Task: estimate the r²SCAN ΔSCF on r²SCAN+rVV10 geometries result for a surface Al atom (bonded to 5 O; 1.5 Å below the adsorbate-free surface's top heavy atom; one of 2 alike) beside the adsorbed product of the step HfCl3* → HfCl2* + Cl* (earlier: HfCl4 dissociates at its bond to Cl) on bare, unpassivated (0001) surface of the α polymorph of Al2O3 (adsorbed at an areal density of 0.73/nm²) (remark: its lab check passed, but had no case like this; its calibration, in a metal, may not carry over; the product may have lower forms).
Answer: core-level Al 2p3/2 binding energy (from the vacuum level of the adsorbate-free surface, calibrated to one measured line) 78.89 eV

Task: estimate the HSE06 ΔSCF on r²SCAN+rVV10 geometries result for a surface Al atom (bonded to 3 N, and to O of the adsorbate; 0.1 Å above the adsorbate-free surface's top heavy atom; one of 2 alike) beside reacted acetylacetone (enol) (split into C5H7O2 (on Al and N) and H (on N)) on clean AlN(10-10) slab (adsorbed at an areal density of 1.08/nm²) (remark: its lab check passed, but had no case like this; its calibration, in a metal, may not carry over; other products may be lower).
Answer: core-level Al 2p3/2 binding energy (from the vacuum level of the adsorbate-free surface, calibrated to one measured line) 77.91 eV